Computed values

Within DFT-r2SCAN, a Zn atom (bonded to 4 O; 3.02 Å from the defect) at interstitial H (charge +1; as a hydroxyl; nearest metals Zn at 2.2 Å, Ga at 2.5 Å, Zn at 2.5 Å, Zn at 2.9 Å and Ga at 3.0 Å) in amorphous Ga-Zn mixed oxide with a molar Ga-to-Zn ratio of 1:2 (remark: not checked against measurements; a learned potential made the glass; without the cell's charged background, about 0.2 eV higher per unit of positive charge; with the core hole its sign may differ) is found to have an initial-state chemical shift of the Zn 1s binding energy from its mean in the defect-free film of -0.05 eV and a Zn 1s binding energy shift without final-state effects, relative to the same atom in the absence of the defect of 0.12 eV. Within DFT-r2SCAN, a Zn atom (bonded to 4 O; to 5 O without the defect; 3.53 Å from the defect) at interstitial H (charge -1; as a hydroxyl; nearest metals Zn at 2.7 Å, In at 2.7 Å, Zn at 2.8 Å, Zn at 3.1 Å and Zn at 3.1 Å) in amorphous In-Zn oxide (In:Zn = 1:2) (remark: not checked against measurements; a learned potential made the glass; it may ionize in a larger cell; metals trap two of the electrons, and in HSE06 such forms are almost never as stable as charge +1; includes a lasting rearrangement of the glass; without the cell's charged background, about 0.2 eV higher per unit of positive charge; with the core hole its sign may differ) is found to have an initial-state chemical shift of the Zn 1s binding energy from its mean in the defect-free film of 0.27 eV and a Zn 1s binding energy shift without final-state effects, relative to the same atom in the absence of the defect of -0.24 eV.